compound, symmetry, functional, remark, result
monoclinic C6Br6, "P2_1/c, monoclinic", r2SCAN+D3(BJ), -, electron band mass 0.74 m_e
monoclinic Ca2Ge3O8, "C2/m, monoclinic", TPSS, doubtful: it includes the strain energy of another functional's geometry, formation energy from the elements -2.22 eV atom⁻¹
rhombohedral W3Ta5, "R32, rhombohedral", DFT (PBEsol), -, electronic DOS in a window of about ±0.2 eV centered on the Fermi energy 1.070 states/eV per atom
tetragonal Ru6SiSb, "P4/mmm, tetragonal", DFT (r2SCAN), doubtful: it relaxed to a cell whose proportions differ from the given one's by over 8%, electronic DOS in a window of about ±0.2 eV centered on the Fermi energy 0.701 states/eV per atom; spin polarisation of the electronic states near the Fermi level -17.53 %; maximum spin magnetic moment on a single atom 1.600 μ_B